With HSE06, we obtain for Sc2GeO5 (C2/c) a calculated electronic band gap of 6.2 eV. Calculations on Ni3Ag6In2 (C2/m) with PBEsol yield a N(E) within ~0.4 eV of E_F of 0.536 states/eV per atom, a G_Hill of 34.12 GPa, a Young's modulus (Voigt–Reuss–Hill average) of 94.24 GPa, a Poisson's ratio ν_H in the Hill approximation of 0.381, a longitudinal wave velocity of the polycrystalline aggregate of 4.162 km/s and a v_t (polycrystal) of 1.825 km/s.